DFT results

With r2SCAN (VASP), we obtain for substitutional Zr solute on the Si site at a coherent (111) twin boundary in silicon (Fd-3m) (in the q = 0 charge state) a relaxation volume far from the fault of 6.6 Å^3.
With DFT-r2SCAN, we obtain for aluminum at an interstitial site in ferroelectric orthorhombic hafnium oxide (lowest-energy state along the hop path) (remark: energies and stresses disagree on it; not checked against measurements) a defect relaxation volume in charge state +1 at EF = E_VBM of 11.1 Å^3 and a charge-state +1 relaxation volume, Fermi level pinned to the conduction band edge of 12.9 Å^3.